1. monoclinic potassium actinium lanthanum selenide K₂AcLaSe₄ (P2/m), on the lattice of K2AcLaS4: PBEsol (remark: without LO-TO splitting) highest optical phonon frequency at Γ 180 cm⁻¹
2. tetragonal Hf₈In intermetallic (I4/mmm): r2SCAN mass density 12.83 g/cm3, mean NN distance 3.107 Å, unit cell dimension a 9.579 Å, lattice parameter c 4.352 Å, mean Hf–neighbor distance (12 nearest neighbors) 3.152 Å
3. Sr3SSe2 (P-3m1): HSE06 computed electronic band gap 3.15 eV
4. GeSi7 (P-43m), +1.2% uniaxial strain along [111]: r2SCAN strain energy Es 1.691 meV/atom, σ_uniaxial (tensile > 0) 2.238 GPa
5. monoclinic silver aluminum gallium oxide Ag₃AlGa₂O₆ (C2/m): evGW0@PBEsol computed electronic band gap 2.27 eV
6. NaCl-type cadmium sulphide, -1% uniaxial strain along [111]: HSE06 computed electronic band gap 0.95 eV [observed: unstrained CdS (phase not stated): band gap = 2.4 eV (bulk macrocrystals)]
7. AlB2N3 (Cm): RS-DDH computed electronic band gap 4.40 eV
8. rhombohedral strontium thorium iodide SrThI₆ (R3̄): SG4 formation enthalpy -1.46 eV/atom
9. rhombohedral niobium nickel silicide NbNi₃Si₄ (R3): PBEsol lowest q = 0 optical phonon frequency ν_opt (minus sign if imaginary) 121.4 cm⁻¹
10. SrCdZn2Si2 (P-3m1): HSE06 C33 68.46 GPa, C44 11.36 GPa, VRH Poisson's ratio 0.368, polycrystalline longitudinal elastic wave velocity vl 3.938 km s⁻¹, vt (polycrystal) 1.798 km s⁻¹, Debye temperature (elastic) 219.2 K
11. tetragonal zirconium gallium antimonide Zr₂GaSb₃ (P4̄m2), +2.4% shear strain between [100] and [001]: r2SCAN-L density of states within about 0.2 eV of the Fermi energy 0.368 states/eV per atom, strain energy Es 2.131 meV/atom, tangential stress 1.263 GPa
12. monoclinic Be4 C1 N8 Si3 (C2), -1.2% uniaxial strain along [001]: r2SCAN lowest q = 0 optical phonon frequency ν_opt (minus sign if imaginary) 201.7 cm⁻¹, average high-frequency dielectric constant 4.293, n_avg (long-wavelength limit, mean over directions) 2.072
13. orthorhombic Hg3 S1 Se2 (Cmc2₁): r2SCAN+rVV10 average volume per atom 27.8 A^3/atom
14. orthorhombic Al4 As4 In1 Sb1 (Imm2), +1% biaxial strain in the (001) plane: PET-OMat-S (machine-learned potential) average volume per atom 26.2 A^3/atom
15. trigonal Cd2 Hg2 S1 Se3 (P3m1): N12-SX computed electronic band gap 0.56 eV
16. orthorhombic Ta₃Nb₅Au₂ intermetallic (Amm2), at 2 GPa: r2SCAN average volume per atom 17.6 A^3/atom
17. monoclinic lithium aluminum cobalt oxide Li₂AlCoO₄ (P2/m): r2SCAN average volume per atom 8.0 A^3/atom
18. Rb2PdF2IBr (Pm): SevenNet-0 (machine-learned potential) vt (polycrystal) 1.127 km s⁻¹, Debye temperature (elastic) 120.0 K
19. CaO2 (C2/c): SOGGA11-X computed electronic band gap 7.89 eV
20. tetragonal VPd₇ intermetallic (I4/mmm), +2% uniaxial strain along [110]: r2SCAN average volume per atom 14.7 A^3/atom
21. hexagonal Ti₄Al₃ intermetallic (P6/mmm): EAM (force field) (remark: doubtful: it relaxed to a cell whose proportions differ from the given one's by over 8%; without LO-TO splitting) highest optical phonon frequency at Γ 410 cm⁻¹
22. orthorhombic TaW₅ intermetallic (Cmmm): MACE-MPA-0 (machine-learned potential) average volume per atom 16.3 A^3/atom
23. orthorhombic PrIrPt intermetallic (Imma): LDA net magnetic moment μ 0.66 μB/atom
24. B11 TiAu, +3.38% shear strain between [110] and [001]: HSE06 (remark: without LO-TO splitting) highest optical phonon frequency at Γ 307 cm⁻¹
25. CuPt-ordered GaAlAs₂ (R3m), -0.75% biaxial strain in the (0001) plane: evGW0@r2SCAN computed minimum direct band gap 2.128 eV
26. monoclinic copper niobium oxide CuNbO₃ (C2/m), +0.8% biaxial strain in the (001) plane: PBEsol (remark: doubtful) static dielectric constant κ 18.4
27. cubic cadmium gallate (Fd3̄m), on the lattice of ZnGa2O4: HSE06 (remark: without LO-TO splitting) highest optical phonon frequency at Γ 822 cm⁻¹
28. CaIn4Bi2 (C2/m): HSE06 density of states within about 0.2 eV of the Fermi energy 0.441 states/eV per atom
29. B2 cobalt aluminide: LDA (remark: without LO-TO splitting) highest optical phonon frequency at Γ 351 cm⁻¹
30. orthorhombic lanthanum indium sulfide LaInS₂ (Amm2): mBEEF formation enthalpy -1.56 eV/atom
31. trigonal Cd2 Mg1 S1 Te2 (P3m1): optB86b-vdW computed electronic band gap 0.72 eV
32. triclinic lutetium copper oxide Lu₃CuO₆ (P1̄): r2SCAN+D4 CBM effective mass 1.68 m0